Computed values

C15H22AlNO [P-1, #2]
functional: r²SCAN+rVV10
gap slope with pressure: -107 meV/GPa
calculated gap slope with log volume: 1.12 eV
calculated least direct gap slope with log volume: 1.02 eV
hydrostatic bulk modulus: 10.4 GPa

Sr5Fe5O14 [Pmmm, #47]
functional: r²SCAN+U
magnetic moment: 0.15 μB per atom

Sc3PdCu8 [P3m1]
functional: r²SCAN
unscreened plasma energy of free electrons: 3.18 eV
least unscreened plasma energy over polarisations: 2.70 eV
lowest plasmon: 9.88 eV
plasmonic quality −ε1/ε2 at 633 nm: 0.24
sunlight absorbed by an opaque piece: 37 %
daylight through a 10 nm film: 31 %

Ag2UO2F4 [C2/m, #12]
functional: r²SCAN
electrons per atom (filled shells, Ag 4d): 9.9
band centre from the valence band top (filled shells, Ag 4d): -0.79 eV
electrons per atom (filled shells, U 6d): 1.5
band centre from the valence band top (filled shells, U 6d): -4.36 eV
electrons per atom (filled shells, U 5f): 2.5
band centre from the valence band top (filled shells, U 5f): -2.60 eV

α-LuAlB4
functional: r²SCAN
states at the Fermi level per eV per atom of its element (Lu 5d): 0.28
states at the Fermi level per eV per atom of its element (Lu 4f): 0.004
states at the Fermi level per eV per atom of its element (Al 3p): 0.044
states at the Fermi level per eV per atom of its element (B 2p): 0.083

FrNdZnSe3 [Cmcm, #63]
functional: r²SCAN+rVV10
hole mass (along a): 0.29 m_e
hole mass (along c): 3.8 m_e
hole mass (along b): 4.5 m_e

K2NiCl2F2 [C2/m, #12]
functional: r²SCAN+U
calculated band gap: 3.78 eV

LaNi2Al9 [P6/mmm, #191]
functional: r²SCAN
interband ε2 (0.5 eV): 91
interband ε2 (0.75 eV): 53
interband ε2 (1 eV): 33
interband ε2 (1.25 eV): 34
interband ε2 (1.5 eV): 39
interband ε2 (2 eV): 30

C8H6ClN3O [P-1, #2]
functional: r²SCAN+rVV10
electrons per atom (filled shells, C 2p): 2.6
band centre from the valence band top (filled shells, C 2p): -5.36 eV
electrons per atom (filled shells, H 1s): 0.6
band centre from the valence band top (filled shells, H 1s): -6.70 eV
electrons per atom (filled shells, O 2p): 4.7
band centre from the valence band top (filled shells, O 2p): -3.80 eV

TlTi2Br6 [C2/m, #12]
functional: r²SCAN+U+rVV10
nearest neighbours (Ti–Br): 2.61 Å
nearest neighbours (Tl–Br): 3.23 Å

Ca2FeIrO6 [P21/c]
functional: HSE
sizes of the largest moments within atomic spheres (Fe): 3.98 μB
sizes of the largest moments within atomic spheres (Ir): 0.87 μB
sizes of the largest moments within atomic spheres (O): 0.24 μB

In3Ga8Sn [P3m1, #156]
functional: r²SCAN
electrons per atom (filled shells, Ga 4p): 1.8
band centre from the Fermi level (filled shells, Ga 4p): -4.29 eV
electrons per atom (filled shells, Sn 5s): 1.6
band centre from the Fermi level (filled shells, Sn 5s): -6.06 eV
electrons per atom (filled shells, Sn 5p): 2.0
band centre from the Fermi level (filled shells, Sn 5p): -3.26 eV